Computed values

Within WC, NaLiBi2O6 [R3] (remark: doubtful: it includes the strain energy of another functional's geometry) is found to have a formation enthalpy of -1.20 eV/atom. Within PET-OMat-S (machine-learned potential), MoPdSi2 [P2_1, monoclinic] is found to have a formation enthalpy of -0.38 eV/atom. Within DFT-PBEsol, Cd3ZnS3Se [P3m1] is found to have a formation enthalpy of -0.63 eV/atom. Al2O6PbSr [R32, rhombohedral] was studied in DFT-PBE, where its formation enthalpy equals -2.28 eV/atom. Experimentally, TaN (hexagonal) has a formation enthalpy of -251 kJ/mol (298 K). TaN [P63mc] was studied in r2SCAN+rVV10, where its formation enthalpy equals -0.98 eV/atom. Ge2NiTi [Pmn2_1, orthorhombic] was studied in DFT-PBEsol, where its formation enthalpy equals -0.40 eV/atom. Within DFT (LDA), BaCaFeH6 [F-43m, cubic] is found to have a formation enthalpy of -0.64 eV/atom. Within DFT-PBEsol, GeO10Zr4 [I4/mmm, tetragonal] is found to have a formation enthalpy of -3.00 eV/atom.